Simulation summary

Within HSE06 on r2SCAN geometries, an In atom (bonded to 5 O; to 6 O without the defect; 2.86 Å from the defect) at interstitial H (charge -1; as a hydroxyl; nearest metals In at 2.5 Å, In at 2.6 Å, Zn at 2.6 Å, Zn at 2.7 Å and In at 2.9 Å) in amorphous InGaZnO_x (In/Ga/Zn molar ratio 5/1/6) (remark: such values missed their lab check, which had only other elements; a learned potential made the glass; it may ionize in a larger cell; metals trap two of the electrons, and in HSE06 such forms are almost never as stable as charge +1; includes a lasting rearrangement of the glass) is found to have a ¹¹⁵In C_Q of 248 MHz.

Within r2SCAN + harmonic transition-state theory, hydrogen interstitial migration in Al3Ni2 (P-3m1) (excluding tunneling effects, along an unspecified direction) (remark: not checked against measurements) is found to have a deuterium-to-hydrogen diffusivity ratio at 100 °C of 0.73, a deuterium-to-hydrogen diffusivity ratio at 400 °C of 0.74 and a deuterium-to-hydrogen diffusivity ratio at 800 °C of 0.73.